DFT results

When a neutral Ga vacancy (site 2 of 3) in Ru6Ga5Al (space group Pmmm) (24-atom cell) is calculated with PBE, the density of states within about 0.4 eV of the Fermi energy is 1.006 states/eV per atom.
When an atomically thin sheet of ScSbSeTe2 (space group R3m, no. 160) (2 layers) is calculated with PET-MAD-S 1.6+D3(BJ) (machine-learned potential), the cleavage energy is 0.47 J/m².
When a substitutional rhenium impurity at the molybdenum site in a sheet of molybdenum disulfide (MoS2) (1 in 12) is calculated with r2SCAN, the calculated largest eigenvalue gap in the neighborhood of the Fermi level is 1.480 eV and the calculated highest occupied to lowest unoccupied eigenvalue gap is 0.000 eV.
When Sn3Ge5 (space group P-43m, no. 215) is calculated with r2SCAN, the density of states within about 0.4 eV of the Fermi energy is 0.044 states/eV per atom.
We ran PBEsol on NiSi (space group Pmmn) and found that its density of states within about 0.4 eV of the Fermi energy is 0.285 states/eV per atom.
Measurements on AlN (P63mc) find an ionisation energy of 9.5 eV (air-exposed epitaxial film, unchanged after sputter and anneal, synchrotron ARUPS). We ran HSE06@PBE on layered hexagonal aluminum nitride(0001) surface (10.5 Å film) and found that its VBM depth below vacuum is 6.22 eV.
We ran PET-OMAD-S+D3(BJ) (machine-learned potential) on AlGaInAs3 (space group Cm, no. 8) and found that its lowest zone-center optical phonon frequency (negative if imaginary) is 52.62 cm-1.
When SnGeSi(11-20) surface (space group P3m1, no. 156) (4.2 Å film, hydrogen-capped) is calculated with vdW-DF-cx, the conduction band minimum below the vacuum level is 2.92 eV.
When ZnTe (phase not stated) is measured, the band gap is 2.26 eV (300 K, direct; zincblende and wurtzite not distinguished). We ran HSE06@PBE on zinc telluride (ZnTe) (space group P6222, no. 180) and found that its calculated largest eigenvalue gap in the neighborhood of the Fermi level is 1.345 eV and its calculated highest occupied to lowest unoccupied eigenvalue gap is 1.345 eV.
We ran HSEsol on BiAgS(010) surface (space group Pnma, no. 62) (4.4 Å film) and found that its calculated direct band gap is 0.973 eV.
When a substitutional cadmium impurity at the indium site in InGaCu2O4 (space group P-3m1, no. 164) (1 in 4) is calculated with PBEsol, the cell length a is 3.136 Å, the lattice parameter c is 11.57 Å, the ⟨d⟩ from the doped site to its 6 NNs is 2.231 Å and the relative change in volume per atom is 0.217 %.
When TiSeTe (space group P3m1) is calculated with r2SCAN+rVV10, the calculated band gap Eg is 0.00 eV.